[r²SCAN+U+rVV10] Cr1 Nb1 O5 (P4/n): density = 4.20 g cm⁻³, signed distance to the hull of all other phases (positive above) = 104 meV/atom, total DOS at the Fermi energy = 0.30 per eV per atom
[r²SCAN] Co1 Rh2 Se4 (Fd-3m): density = 7.01 g cm⁻³, signed distance to the hull of all other phases (positive above) = -21 meV/atom, E_coh = 4.14 eV per atom
[r²SCAN] Cr1 Mo1 N4 Y1 (Pc): density = 6.25 g cm⁻³, signed distance to the hull of all other phases (positive above) = 116 meV/atom, E_coh = 5.55 eV per atom
[r²SCAN+rVV10] Ge1 Ni2 S4 (Fd-3m): density = 4.47 g cm⁻³, E_coh = 4.20 eV per atom, total DOS at the Fermi energy = 0.01 per eV per atom
[r²SCAN+U] Ba1 Ni2 O6 Ti1 (C2/m): density = 5.72 g cm⁻³, signed distance to the hull of all other phases (positive above) = 41 meV/atom, total DOS at the Fermi energy = 0.13 per eV per atom
[r²SCAN+rVV10] FeSnSe3 (I-4m2): density = 5.77 g cm⁻³, signed distance to the hull of all other phases (positive above) = 343 meV/atom, E_coh = 3.38 eV per atom, total DOS at the Fermi energy = 0.43 per eV per atom
[r²SCAN] ScTiN2 (P4/mmm): density = 4.85 g cm⁻³, signed distance to the hull of all other phases (positive above) = 37 meV/atom, E_coh = 6.60 eV per atom, total DOS at the Fermi energy = 0.28 per eV per atom
[r²SCAN+U+rVV10] CoThCl6 (P21/c): density = 4.05 g cm⁻³, signed distance to the hull of all other phases (positive above) = 21 meV/atom
[r²SCAN] zinc-blende GaAs (F-43m): density = 5.28 g cm⁻³, signed distance to the hull of all other phases (positive above) = -454 meV/atom, E_coh = 3.31 eV per atom [experiment: density = 5.34 g/cm³ (single crystal), cohesive energy = 3.26 eV per atom (printed per chemical bond, four bonds per atom pair)]
[r²SCAN+rVV10] YMo4N5 (Pmma): density = 7.49 g cm⁻³, signed distance to the hull of all other phases (positive above) = 11 meV/atom, E_coh = 6.14 eV per atom, total DOS at the Fermi energy = 0.22 per eV per atom
[r²SCAN] Sc3ZrN (R3m): density = 4.19 g cm⁻³, signed distance to the hull of all other phases (positive above) = 24 meV/atom, E_coh = 5.37 eV per atom, total DOS at the Fermi energy = 0.61 per eV per atom
[r²SCAN] Cu1 N3 Zr2 (R-3m): density = 6.03 g cm⁻³, E_coh = 6.31 eV per atom
[r²SCAN+rVV10] As4 Ga2 Mg1 Si1 (I-42m): density = 4.46 g cm⁻³, signed distance to the hull of all other phases (positive above) = 15 meV/atom, E_coh = 3.53 eV per atom
[r²SCAN+rVV10] Cr1 Cu1 Pt3 S5 (P1): density = 8.15 g cm⁻³, signed distance to the hull of all other phases (positive above) = 26 meV/atom, E_coh = 4.77 eV per atom, total DOS at the Fermi energy = 0.09 per eV per atom
[r²SCAN+U+rVV10] F7 Ni1 Zr1 (P2_1): density = 4.36 g cm⁻³, signed distance to the hull of all other phases (positive above) = 61 meV/atom
[r²SCAN+rVV10] Fe2 S2 Se1 (Cc): density = 3.94 g cm⁻³, signed distance to the hull of all other phases (positive above) = 105 meV/atom, E_coh = 4.14 eV per atom
[r²SCAN+rVV10] AgGa2As (P1): density = 6.69 g cm⁻³, signed distance to the hull of all other phases (positive above) = 40 meV/atom, E_coh = 3.26 eV per atom, total DOS at the Fermi energy = 0.17 per eV per atom
[r²SCAN] Na2 Pb1 Tc1 (R3m): density = 5.81 g cm⁻³, signed distance to the hull of all other phases (positive above) = 57 meV/atom, E_coh = 2.94 eV per atom, total DOS at the Fermi energy = 0.50 per eV per atom
[r²SCAN] Ba2MgO3 (C2/c): density = 5.43 g cm⁻³, signed distance to the hull of all other phases (positive above) = 31 meV/atom, E_coh = 5.18 eV per atom
[r²SCAN+rVV10] SnTeO4 (I4/mcm): density = 7.20 g cm⁻³, signed distance to the hull of all other phases (positive above) = 326 meV/atom, E_coh = 4.11 eV per atom
[r²SCAN] Li4 Mo1 O4 (Cmcm): density = 3.39 g cm⁻³, signed distance to the hull of all other phases (positive above) = 139 meV/atom, E_coh = 4.60 eV per atom
[r²SCAN] Ga1 Hf3 Mn2 N1 (Imma): density = 11.29 g cm⁻³, E_coh = 5.57 eV per atom, total DOS at the Fermi energy = 0.486 per eV per atom
[r²SCAN] TaVO4F2 (P1): density = 4.52 g cm⁻³, signed distance to the hull of all other phases (positive above) = 13 meV/atom, E_coh = 6.18 eV per atom
[r²SCAN] C8 Co2 Cu1 Ti8 (Cmme): density = 5.52 g cm⁻³, signed distance to the hull of all other phases (positive above) = 62 meV/atom, E_coh = 6.64 eV per atom, total DOS at the Fermi energy = 0.21 per eV per atom
[r²SCAN+D4] Cd1 Ge1 Li2 (P6_3/mmc): density = 4.52 g cm⁻³, signed distance to the hull of all other phases (positive above) = -20 meV/atom, total DOS at the Fermi energy = 0.07 per eV per atom
[r²SCAN] ordered Ba0.4Ca0.6O (P2_1/m): density = 4.71 g cm⁻³, signed distance to the hull of all other phases (positive above) = 94 meV/atom, E_coh = 5.39 eV per atom
[r²SCAN] Ni4 Sr3 Ta3 (Cmcm): density = 6.38 g cm⁻³, signed distance to the hull of all other phases (positive above) = 47 meV/atom, E_coh = 4.95 eV per atom, total DOS at the Fermi energy = 0.49 per eV per atom
[r²SCAN] ZnNbF6 (P42/m): density = 4.03 g cm⁻³, signed distance to the hull of all other phases (positive above) = 107 meV/atom, E_coh = 4.56 eV per atom
[r²SCAN] Co3 Ir1 Pt2 (P4/mmm): density = 15.81 g cm⁻³, signed distance to the hull of all other phases (positive above) = 48 meV/atom, E_coh = 5.50 eV per atom, total DOS at the Fermi energy = 0.72 per eV per atom
[r²SCAN] Mo1 Rh2 (Cmcm): density = 11.79 g cm⁻³, E_coh = 5.76 eV per atom, total DOS at the Fermi energy = 0.666 per eV per atom
[GGA-PBEsol] Ni3 Pd2 (R-3m): density = 10.50 g cm⁻³, signed distance to the hull of all other phases (positive above) = 79 meV/atom, total DOS at the Fermi energy = 1.70 per eV per atom
[r²SCAN] Co1 Cr2 Sc1 (P4mm): density = 5.98 g cm⁻³, signed distance to the hull of all other phases (positive above) = 79 meV/atom, E_coh = 4.00 eV per atom, total DOS at the Fermi energy = 0.30 per eV per atom